Simulation summary

Compound; Space group; Method; Result
CuIn2; Fm-3m; r2SCAN-L; ΔHf -0.05 eV atom⁻¹
ZnGeIn4O8; R3m; SevenNet-l3i5 (machine-learned potential); "shear modulus (VRH average) 41.91 GPa; Hill-averaged Young's modulus 113.3 GPa; elastic constant C11 202.0 GPa; elastic constant C12 106.7 GPa; elastic constant C13 94.89 GPa; elastic constant C33 161.2 GPa"
AlInMgO4; R3m; DFT (PBEsol); volume 11.2 Å³ per atom
AlIrHfCa; F-43m; DFT (PBEsol); "real part of the complex refractive index at 193 nm 1.386; k (193 nm) 2.224; static refractive index n(0) averaged over directions 4.598; ne − no 0.000"